Calculated properties

When antifluorite Mg<sub>2</sub>Si is calculated with r2SCAN + SOC (remark: The undoped crystal's own electrons and holes change the coefficient by 10 μV/K or more up to 10¹⁹ per cm³ at 600 K and up to 10¹⁹ at 900 K, and the second set's often at heavier doping and lower temperature too. Those values, of which some even have their sign reversed, hang on the gap, and on giving electrons and holes the same relaxation time. r2SCAN usually makes a gap too narrow. HSE06 gives these bands a gap of 0.55 eV), the intrinsic carrier concentration n<sub>i</sub> at T = 300 K is 5.4e+15 cm^-3, the intrinsic carrier concentration n<sub>i</sub> at T = 600 K is 1.1e+18 cm^-3 and the intrinsic carrier concentration n<sub>i</sub> at T = 900 K is 9e+18 cm^-3.
When BaNiP<sub>2</sub>O<sub>7</sub> (P-1, No. 2) (at 600 K) is calculated with r2SCAN+U, the κ<sub>L</sub> along a in a single 100 nm grain is 1.7 W/m·K, the b-axis κ<sub>ph</sub> within one 100 nm crystallite is 0.79 W/m·K and the κ<sub>L</sub> along c in a single 100 nm grain is 1.1 W/m·K.